DFT results

At the PBE+D3(BJ) level, a 2D sheet of gamma-indium monoselenide (R3m, #160) (3 layers) shows an ionization potential of 5.5 eV.
At the PBE level, a 2D sheet of PtSe₆SnTi (Cm, #8) (1 layer) shows an ionization potential of 5.3 eV.
According to AM05, the (11-20) surface plane of C₄Si₃Ti (P3m1, #156) (6.3 Å film) has an ionization potential of 4.7 eV.
At the rev-vdW-DF2 level, a 2D sheet of cadmium(II) chloride (R-3m, #166) (1 layer) shows an ionization potential of 8.1 eV.
According to LDA+U, a 2D sheet of Cl₂NiO₈ (R-3, #148) (1 layer) has an ionization potential of 8.7 eV.
At the r2SCAN level, the (11-20) surface plane of ordered ZnSe₀.₅Te₀.₅ (P3m1, #156) (8.4 Å film) shows an ionization potential of 5.8 eV.
According to HSE06@PBE, the (11-20) surface plane of α-lithium aluminum oxide (4.2 Å film) has an ionization potential of 6.6 eV.
At the HSEsol level, the (100) surface plane of ordered Mg₀.₂Zn₀.₈O (C2/m, #12) (4.3 Å film) shows an ionization potential of 5.8 eV.
According to PBE+D3(BJ), the (100) surface of beta-GaAlO3 (C2/m) (5.9 Å film) has an ionization potential of 6.8 eV.
According to r2SCAN, the (010) surface plane of magnesium metavanadate (C2/m, #12) (3.5 Å film) has an ionization potential of 7.8 eV.
At the LDA level, the (11-20) surface plane of Ge₂Si₃Sn (P3m1, #156) (6.0 Å film, hydrogen-capped) shows an ionization potential of 4.6 eV.
According to LDA, the (001) surface plane of tin ditelluride (Pa-3, #205) (14.9 Å film) has an ionization potential of 4.5 eV.
According to PBEsol, the (110) surface plane of elpasolite-type AgCs₂F₆In (9.6 Å film) has an ionization potential of 6.1 eV.
According to PBEsol, the (11-20) surface of ScP (P63/mmc) (3.7 Å film) has an ionization potential of 5.3 eV.
At the PBE level, the (100) surface of AlGaN2 (Pca21) (11.0 Å film) shows an ionization potential of 5.6 eV.
According to LAK, the (001) surface plane of columbite-type stannic oxide (5.3 Å film) has an ionization potential of 7.6 eV. When SnO2 (P42/mnm) is measured, the ionisation energy is 7.9 eV (valence band maximum relative to vacuum).
At the WC level, the (100) surface plane of Cd₃SeTe₂ (Imm2, #44) (6.8 Å film) shows an ionization potential of 5.4 eV.
According to LDA, a (110) slab of boron phosphide (about 11 Å thick, with As for the outermost P) has an ionization potential of 5.5 eV.
According to PBE0@PBE, the (010) surface plane of ordered Sn₀.₅Si₀.₅O₂ (Cmmm, #65) (9.7 Å film) has an ionization potential of 8.7 eV.
According to SCAN, the (010) surface plane of GeN₄Si₂ (P2₁/m, #11) (7.4 Å film) has an ionization potential of 6.1 eV.
According to PBE, the (0001) surface of Sc2O3 (P-3m1) (22.2 Å film) has an ionization potential of 6.8 eV.
According to PBE, a 2D sheet of ordered Mg₀.₇₅Cd₀.₂₅I₂ has an ionization potential of 6.4 eV.
At the LDA level, a 2D sheet of BiSb₅Se₂Te₇ (Cm, #8) (2 layers) (remark: doubtful) shows an ionization potential of 5.1 eV.
At the PBEsol level, the (100) surface plane of BaCl₈La₂ (C2/m, #12) (8.4 Å film) shows an ionization potential of 7.5 eV.